| Formula | Symmetry | Case | Method | Result | experiment |
|---|---|---|---|---|---|
| Sc2MgO4 | R3m | at a pressure of 10 GPa | rigid-ion Morse (force field) | volume 11.9 Å³/atom | - |
| LiAg2 | Fd-3m | - | vdW-DF-cx | density of states within about 0.2 eV of the Fermi level 0.315 states/eV per atom | - |
| In2YAlN4 | P3m1 | - | PBEsol | calculated smallest direct gap 0.783 eV | - |
| ordered AgAlSe0.5S1.5 | C2 | ε_biax = +3% in the (001) plane, all other strains zero | HSE06@PBE | calculated smallest direct gap 2.631 eV | - |
| TiNbRu4Al2 | P4/mmm | -1% biaxial strain in the (001) plane | r2SCAN | density of states within about 0.2 eV of the Fermi level 0.587 states/eV per atom; energy relative to the unstrained cell 4.045 meV/atom; mean in-plane stress, positive in tension -4.407 GPa | - |
| NbTaCSi | R3m | - | PBEsol | density of states within about 0.2 eV of the Fermi level 0.666 states/eV per atom; mean Fermi velocity 5.092 10⁵ m/s | - |
| layered hexagonal scandium(III) nitride | - | under uniaxial strain of -3% in the [0001] direction | PBEsol | calculated smallest direct gap 1.068 eV | unstrained ScN (rock-salt, Fm-3m): smallest direct gap 2.1 eV |
| GeSi3C3Sn | P3m1 | - | LDA | density of states within about 0.2 eV of the Fermi level 0.138 states/eV per atom | - |